Calculated properties

WTeI in No. 216, start: r²SCAN, carriers: electrons
functional: G₀W₀@r²SCAN
electron effective mass m* from single-shot GW along the axis of smallest mass: 1.46 m_e
m_e* (G0W0, heaviest direction): 1.46 m_e
assured conduction-band density of states effective mass in the G0W0 approximation: 3.67 m_e
n-type Fermi surface complexity factor N_v*K* from G0W0: 4
assured G₀W₀ conduction-band complexity factor: 4

Li4YZnP3 in No. 160, start: r²SCAN, carriers: electrons
functional: G₀W₀@r²SCAN
electron effective mass m* from single-shot GW along the axis of smallest mass: 0.37 m_e
m_e* (G0W0, heaviest direction): 1.88 m_e
assured conduction-band density of states effective mass in the G0W0 approximation: 1.71 m_e
n-type Fermi surface complexity factor N_v*K* from G0W0: 6.3
assured G₀W₀ conduction-band complexity factor: 6.3

Ca2HfSnN4 in No. 166, start: r²SCAN, carriers: electrons
functional: G₀W₀@r²SCAN
electron effective mass m* from single-shot GW along the axis of smallest mass: 0.41 m_e
m_e* (G0W0, heaviest direction): 0.85 m_e
assured conduction-band density of states effective mass in the G0W0 approximation: 1.29 m_e
n-type Fermi surface complexity factor N_v*K* from G0W0: 4.2
assured G₀W₀ conduction-band complexity factor: 4.2

YWB4 in No. 55, start: r²SCAN, carriers: electrons
functional: G₀W₀@r²SCAN
electron effective mass m* from single-shot GW along the axis of smallest mass: 0.44 m_e
m_e* (G0W0, heaviest direction): 0.58 m_e
assured conduction-band density of states effective mass in the G0W0 approximation: 1.52 m_e
n-type Fermi surface complexity factor N_v*K* from G0W0: 5
assured G₀W₀ conduction-band complexity factor: 5

HgZnTe2 in No. 122, start: r²SCAN, carriers: electrons
functional: G₀W₀@r²SCAN
electron effective mass m* from single-shot GW along the axis of smallest mass: 0.07 m_e
m_e* (G0W0, heaviest direction): 0.07 m_e
assured conduction-band density of states effective mass in the G0W0 approximation: 0.06 m_e
n-type Fermi surface complexity factor N_v*K* from G0W0: 0.9
assured G₀W₀ conduction-band complexity factor: 0.9

YTa3O6 in No. 189, start: r²SCAN, carriers: both
functional: G₀W₀@r²SCAN
electron effective mass m* from single-shot GW along the axis of smallest mass: 0.86 m_e
m_e* (G0W0, heaviest direction): 1.87 m_e
assured conduction-band density of states effective mass in the G0W0 approximation: 2.77 m_e
n-type Fermi surface complexity factor N_v*K* from G0W0: 3
assured G₀W₀ conduction-band complexity factor: 3
m_h* (G0W0, lightest direction): 0.66 m_e

PbSn2PoTe2 in I4/mmm, start: HSE06, carriers: electrons
functional: G₀W₀@HSE06
electron effective mass m* from single-shot GW along the axis of smallest mass: 0.17 m_e
m_e* (G0W0, heaviest direction): 0.17 m_e
assured conduction-band density of states effective mass in the G0W0 approximation: 1.32 m_e
n-type Fermi surface complexity factor N_v*K* from G0W0: 21.1
assured G₀W₀ conduction-band complexity factor: 21.1